clean tungsten (110) surface, ordered monolayer of the thiol C6H5F9S (R-SH → RS* + ½ H2, R = 1H,1H,2H,2H-perfluorohexyl), 2.83 molecules/nm², 1 per cell | optB88-vdW on rev-vdW-DF2 geometries (remark: not checked against measurements) | energy of reaction per attached molecule starting from the unfunctionalised substrate and the gas (negative if downhill): -2.97 eV
alpha-phase Al2O3 with a clean exposed (0001) plane, ordered monolayer of the thiol C6H6S (R-SH → RS* + H*, R = phenyl, H* on a surface anion), 3.41 molecules/nm², 2 per cell | r2SCAN+rVV10 on rev-vdW-DF2 geometries (remark: not checked against measurements) | energy of reaction per attached molecule starting from the unfunctionalised substrate and the gas (negative if downhill): -2.05 eV
clean copper (111) surface, ordered monolayer of the alkyne C6H10 (R-C≡CH → RCC* + ½ H2, R = butyl), 5.21 molecules/nm², 2 per cell | optB88-vdW on rev-vdW-DF2 geometries (remark: not checked against measurements) | energy of reaction per attached molecule starting from the unfunctionalised substrate and the gas (negative if downhill): -0.99 eV
clean molybdenum (110) surface, ordered monolayer of the phosphonic acid C6H7O3P (R-PO(OH)2 → RPO3H* + ½ H2, R = phenyl), 4.09 molecules/nm², 2 per cell | r2SCAN+rVV10 on rev-vdW-DF2 geometries (remark: not checked against measurements) | energy of reaction per attached molecule starting from the unfunctionalised substrate and the gas (negative if downhill): -3.29 eV | WF of the uncoated surface: 4.77 eV
clean (-111) surface of monoclinic HfO2, ordered monolayer of the phosphonic acid C2H7O3P (R-PO(OH)2 → RPO3H* + H*, R = ethyl, H* on a surface anion), 2.29 molecules/nm², 1 per cell | r2SCAN+rVV10 on rev-vdW-DF2 geometries (remark: not checked against measurements; protons moved, so the layer isn't quite the equation's product) | energy of reaction per attached molecule starting from the unfunctionalised substrate and the gas (negative if downhill): -4.19 eV
bare Co(0001), ordered monolayer of the phosphonic acid C4H11O3P (R-PO(OH)2 → RPO3H* + ½ H2, R = butyl), 4.76 molecules per nm², 1 per cell | BEEF-vdW on rev-vdW-DF2 geometries (remark: not checked against measurements) | energy of reaction per attached molecule starting from the unfunctionalised substrate and the gas (negative if downhill): -1.37 eV | WF of the uncoated surface: 5.14 eV
bare wurtzite ZnO(10-10), ordered monolayer of the phosphonic acid C18H39O3P (R-PO(OH)2 → RPO3H* + H*, R = octadecyl, H* on a surface anion), 2.39 molecules/nm², 2 per cell | optB88-vdW on rev-vdW-DF2 geometries (remark: not checked against measurements; protons moved, so the layer isn't quite the equation's product) | energy of reaction per attached molecule starting from the unfunctionalised substrate and the gas (negative if downhill): -5.28 eV
clean (001) surface of monoclinic WO3, ordered monolayer of the carboxylic acid C3H6O2 (R-COOH → RCOO* + H*, R = ethyl, H* on a surface anion), 3.69 molecules/nm², 2 per cell | r2SCAN+rVV10 on rev-vdW-DF2 geometries (remark: not checked against measurements; protons moved, so the layer isn't quite the equation's product) | energy of reaction per attached molecule starting from the unfunctionalised substrate and the gas (negative if downhill): -1.50 eV
bare (111) surface of Cu2O, ordered monolayer of the sulfonic acid C4H10O3S (R-SO3H → RSO3* + H*, R = butyl, H* on a surface anion), 3.23 molecules/nm², 1 per cell | r2SCAN+rVV10 on rev-vdW-DF2 geometries (remark: not checked against measurements; a non-stoichiometric surface may be more stable; includes a rearrangement of the surface) | energy of reaction per attached molecule starting from the unfunctionalised substrate and the gas (negative if downhill): -2.54 eV
α-quartz SiO2(0001) with 9.7 geminal silanols per nm², ordered monolayer of the silanetriol C4H12O3Si (O-H* + R-Si(OH)3 → O-Si(OH)2R* + H2O, R = butyl), 4.87 molecules per nm², 1 per cell | optB88-vdW on rev-vdW-DF2 geometries (remark: not checked against measurements; the silanes aren't cross-linked; includes a rearrangement of the surface) | energy of reaction per attached molecule starting from the unfunctionalised substrate and the gas (negative if downhill): -0.97 eV
bare anatase TiO2(101), ordered monolayer of the amine C18H39N (R-NH2 → RNH2*, R = octadecyl), 3.45 molecules per nm², 2 per cell | BEEF-vdW on rev-vdW-DF2 geometries (remark: not checked against measurements) | energy of reaction per attached molecule starting from the unfunctionalised substrate and the gas (negative if downhill): -2.08 eV
bare (100) surface of TiN, ordered monolayer of the thiol C4H10S (R-SH → RS* + ½ H2, R = butyl), 3.74 molecules/nm², 1 per cell | rev-vdW-DF2 (remark: not checked against measurements) | energy of reaction per attached molecule starting from the unfunctionalised substrate and the gas (negative if downhill): -1.41 eV | SAM formation energy per area vs the unfunctionalized surface and gas-phase precursor (favorable when negative): -5.3 eV/nm² | WF of the uncoated surface: 3.20 eV
clean tantalum (110) surface, ordered monolayer of the phosphonic acid C6H7O3P (R-PO(OH)2 → RPO3H* + ½ H2, R = phenyl), 5.21 molecules/nm², 2 per cell | optB88-vdW on rev-vdW-DF2 geometries (remark: not checked against measurements; a proton has passed between the heads, so the equation gives their average form) | energy of reaction per attached molecule starting from the unfunctionalised substrate and the gas (negative if downhill): -3.26 eV